Ta2SnSe4 in Imm2; TM; density of states within about 0.2 eV of the Fermi level 0.373 states/eV per atom
FeCo₄Ni₄ intermetallic in I4/mmm, (001) slab, 6.9 Å thick; HISS (remark: doubtful: the run may have ended in a false, metastable or unconverged electronic or spin state); magnetic moment 1.6 μB/atom